First-principles data

- Si, Cr_i–In_Si pair, charge 0, spin 5/2, about C3v symmetry, nucleus: Si with 4 Si at 2.35 to 2.36 Å, 4.52 Å from the atom with the most spin, mean of 3 alike: PBEsol on HSE06 geometries (remark: the isotropic part lacks core polarization) isotropic ²⁹Si hyperfine parameter A_iso -4.57 MHz, b(²⁹Si) (A∥ = a + 2b) -0.13 MHz
- MgO, Fe_Mg defect, charge +2, spin 2, about D4h symmetry, nucleus: Mg with 6 O at 2.06 to 2.14 Å, 3.01 Å from the atom with the most spin, mean of 4 alike: DD-PBE0 on HSE06 geometries ²⁵Mg quadrupolar coupling constant C_Q -2.41 MHz, site spin magnetisation (Voronoi-cell integration) 0.002 electrons
- AlN (10-10) facet with one Al–NH2 bond per top Al and one N–H bond per top N, reaction N-AlMeCl* + H → N-AlCl* + CH4 (ligand's removal by a hydrogen atom; following N-H* + AlMe2Cl → N-AlMeCl* + CH4; the grafted Al is bonded to one N and one NH2 of the surface), cell area 0.93 nm²: r2SCAN+rVV10 ZPE correction to the activation energy relative to the adsorbed state 0.04 eV, ΔE_ZPE of the TS, referenced to infinitely separated reactants 0.08 eV, ZPE(adsorbed pre-reaction complex) − ZPE(separated reactants) 0.04 eV, reaction zero-point energy change ΔZPE (infinitely separated reactants to infinitely separated products) 0.23 eV
- HCl-assisted oxidation by H2O2 in water of the Si-Ge bond in a Si(GeH3)3-GeH3 cluster representing SiGe, 3 additional explicit water molecules, 1 M preassociated etchant, single-step oxidation: r2SCAN-D4/SMD//B3LYP-D4 (remark: this method missed its lab check) ΔG of the reactant complex vs. separated reactants (25 °C) 27.3 kJ mol⁻¹, activation Gibbs energy ΔG‡ with respect to separated reactants, Si–O and Ge–O bonds forming, Si–Ge and O–O bonds breaking, 2 H transfers, 25 °C 98.7 kJ mol⁻¹, ΔG(separated reactants → product complex) at 25 °C -376.7 kJ mol⁻¹